Calculated properties

When orthorhombic Ba2ZnAs2(010) with a tetragonal AlInAs2(100) [zincblende (110)] overlayer, fit 3 is calculated with r²SCAN+rVV10, the work of separation is 0.601 J/m², the shortest interatomic distance across the interface is 2.89 Å and the interfacial dipole is 2.14 eV.
When Pm-3m FeCo(110) on Fm-3m ScSb(100), fit 2 is calculated with r²SCAN+rVV10, the work of separation is 2.44 J/m², the shortest interatomic distance across the interface is 2.53 Å and the work function difference (FeCo minus ScSb) is 0.714 eV.
Measurements on Al on InP find a Schottky barrier for electrons of 0.5 eV (300 K, n-type; average where reported values spread) and a Schottky barrier for holes of 1.12 eV ((100) face, 300 K, p-type, chemically etched surface, C-V). We ran r²SCAN+rVV10 with HSE06 band edges on cubic Al(100) on top of cubic InP(100), fit 2 (remark: this method failed a lab check: a barrier's change between two metals on one substrate) and found that its barrier height ΦBn is 0.583 eV and its barrier height ΦBp is 0.799 eV.
We ran r²SCAN+rVV10 on Im-3m Ta(100) on Pnma Sr3SiO(010) and found that its shortest interatomic distance across the interface is 1.93 Å and its interfacial dipole is 2.09 eV.
When cubic BaO(100) on top of tetragonal K2PdCl4(111) is calculated with r²SCAN+rVV10 with HSE06 band edges, the valence-band offset (BaO minus K2PdCl4) is 1.76 eV and the conduction-band offset (BaO minus K2PdCl4) is 1.94 eV.
We ran r²SCAN+rVV10 with HSE06 band edges on P63/mmc SrCuAs(0001) on P63/mmc MoTe2(0001), fit 2 and found that its valence-band offset (SrCuAs minus MoTe2) is 0.663 eV and its conduction-band offset (SrCuAs minus MoTe2) is -0.0207 eV.
We ran DFT-r2SCAN on chromium in aluminum at 600 K and found that its segregation free energy at grain boundaries (ΔF_seg) is -0.045 eV, its GB segregation energy at the energetically preferred site is -0.170 eV and its ΔV per solute atom is -3.42 Å3.
When cubic Ca2Nb2O7(110) with a cubic Au(110) overlayer is calculated with r²SCAN+rVV10, the shortest interatomic distance across the interface is 2.23 Å and the interfacial dipole is 0.499 eV.
When cubic PtP2(110) on top of TiO2(112) [I41/amd] is calculated with r²SCAN+rVV10 with HSE06 band edges, the valence-band offset (PtP2 minus TiO2) is 2.66 eV and the conduction-band offset (PtP2 minus TiO2) is 0.829 eV.
When cubic CaF2(111) on top of orthorhombic AlTaO4(010) is calculated with r²SCAN+rVV10 with HSE06 band edges, the valence-band offset (CaF2 minus AlTaO4) is -3.16 eV and the conduction-band offset (CaF2 minus AlTaO4) is 1.35 eV.
When trigonal NiTe2(0001) on top of monoclinic Lu2Si2O7(110) is calculated with r²SCAN+rVV10 with HSE06 band edges (remark: this method failed a lab check: a barrier's change between two metals on one substrate), the barrier height ΦBn is 3.33 eV and the barrier height ΦBp is 3.39 eV.
We ran HSE06 with r²SCAN's spin-orbit shift on monolayer HfSeS stacked on monolayer PdS2 and found that its calculated band gap of PdS2 is 2.21 eV and its calculated band gap of HfSeS is 1.41 eV.
When Mo(110) on Y2O3(110) (bixbyite structure) is calculated with r²SCAN+rVV10 with HSE06 band edges, the barrier height ΦBn is 2.00 eV.
When F-43m TiNiSn(110) on F-43m SiC(110) is calculated with r²SCAN+rVV10, the work of separation is 3.43 J/m², the shortest interatomic distance across the interface is 2.20 Å and the interfacial dipole is -0.945 eV.
When Ga4SiO8 (space group C2/m) is calculated with DFT-HSE06, the HSE06 Fermi surface complexity factor for electrons is 1, the effective mass m* of electrons along the axis of smallest mass from the HSE06 hybrid functional is 0.30 m₀, the largest principal electron effective mass (HSE06) is 0.38 m₀, the minimum same-k energy spacing from the lowest conduction band to the next near the conduction band minimum in HSE06 is 2.46 eV, the assured HSE06 conduction-band complexity factor is 1 and the assured electron DOS mass mde calculated with the HSE06 hybrid functional is 0.33 m₀.
When InAlP2(001) covered by Li is calculated with r²SCAN with HSE06 band edges (remark: this method failed a lab check: a barrier's change between two contacts on one III–V crystal; this method failed a lab check: a barrier's change between two nitrides or other such compounds on Si or Ge), the barrier height ΦBn is 0.385 eV and the barrier height ΦBp is 1.85 eV.
When P-4m2 AlGaAs2(100) [zincblende (110)] on Cc Cu2GeSe3(010) is calculated with r²SCAN+rVV10 with HSE06 band edges, the valence-band offset (AlGaAs2 minus Cu2GeSe3) is -0.381 eV and the conduction-band offset (AlGaAs2 minus Cu2GeSe3) is 0.886 eV.
We ran r²SCAN+rVV10 on tetragonal Cu2HgSiTe4(001) with a hexagonal WC(10-10) overlayer (remark: this method failed a lab check: work of separation) and found that its work of separation is 0.993 J/m².
We ran DFT-r2SCAN on Fe3Rh2Ga3 (space group R3m) and found that its formation energy is -0.30 eV/atom.
We ran r²SCAN+rVV10 with HSE06 band edges on rhombohedral CdCl2(0001) on top of monoclinic AlGa3N4(010) [wurtzite (11-20)] and found that its valence-band offset (CdCl2 minus AlGa3N4) is -2.32 eV and its conduction-band offset (CdCl2 minus AlGa3N4) is -1.19 eV.
When cubic Nb(110) on top of trigonal SrZn2As2(10-11), fit 3 is calculated with r²SCAN+rVV10 with HSE06 band edges (remark: this method failed a lab check: a barrier's change between two metals on one substrate), the barrier height ΦBn is 0.436 eV and the barrier height ΦBp is 0.652 eV.
When cubic Na2S(110) on top of cubic Ge(110), fit 3 is calculated with r²SCAN+rVV10 with HSE06 band edges, the valence-band offset (Na2S minus Ge) is -2.79 eV and the conduction-band offset (Na2S minus Ge) is 0.124 eV.
When trigonal CaMg2Bi2(0001) with a cubic Ca(111) overlayer is calculated with r²SCAN+rVV10 (remark: this method failed a lab check: work of separation), the work of separation is 0.928 J/m².
When In0.4375Ga0.5625P/GaAs on GaAs(001) is calculated with HSE06 + SOC, the conduction-band offset (GaAs minus In0.4375Ga0.5625P) is -0.192 eV, the valence-band offset (In0.4375Ga0.5625P minus GaAs) is -0.459 eV, the calculated band gap of In0.4375Ga0.5625P is 1.95 eV and the calculated band gap of GaAs is 1.30 eV.
When HfTe2/GaS monolayer is calculated with r²SCAN+rVV10 with HSE06 band edges (remark: this method failed a lab check: a barrier's change between two contacts, against spectra), the barrier height ΦBn is 1.27 eV and the barrier height ΦBp is 2.01 eV.
We ran r²SCAN+rVV10 with HSE06 band edges on P4/nmm Bi2OS2(001) on Fd-3m Si(100), fit 3 and found that its valence-band offset (Bi2OS2 minus Si) is -0.893 eV and its conduction-band offset (Bi2OS2 minus Si) is -1.07 eV.
When Ni4SnAs3 (space group Imm2) is calculated with DFT-r2SCAN, the B0 is 143 GPa.
When cubic NaI(100) with a SiO2(100) [P43212] overlayer, fit 3 is calculated with r²SCAN+rVV10, the work of separation is 0.0982 J/m², the shortest interatomic distance across the interface is 2.09 Å and the interfacial dipole is 0.641 eV.
We ran r²SCAN+rVV10 with HSE06 band edges on cubic Sc3InN(111) on top of rhombohedral RbDyO2(0001), fit 2 (remark: this method failed a lab check: a barrier's change between two metals on one substrate; 4f levels left out) and found that its barrier height ΦBn is 4.32 eV and its barrier height ΦBp is 0.717 eV.
When cubic TiC(100) with a cubic TiW(100) [bcc (100)] overlayer is calculated with r²SCAN+rVV10, the work of separation is 4.89 J/m², the shortest interatomic distance across the interface is 2.02 Å and the work function difference (TiW minus TiC) is -0.523 eV.
When cubic GaAs(111)B with a trigonal CaZn2P2(0001) overlayer is calculated with r²SCAN+rVV10, the work of separation is 1.10 J/m², the shortest interatomic distance across the interface is 2.24 Å and the interfacial dipole is 0.179 eV.
When Td-MoTe2/GaSe monolayer is calculated with r²SCAN+rVV10, the unrelaxed work of adhesion is 0.229 J/m², the interface distance d is 3.55 Å, the WF of the contact is 4.55 eV and the vacuum level change (sheet-covered minus bare surface) is 0.00848 eV.